When CsK2CdCl5 (Immm) is calculated with r2SCAN+rVV10, the a-axis electron effective mass is 0.44 m₀, the electron effective mass me* along the b direction is 0.61 m₀ and the electron mass parallel to the c-axis is 0.68 m₀.

When C11H20N2O (P21) is calculated with r2SCAN+rVV10, the electron effective mass me* along the b direction is 1.2 m₀, the electron mass parallel to the c-axis is 2.0 m₀ and the me* (⊥ bc) is 4.5 m₀.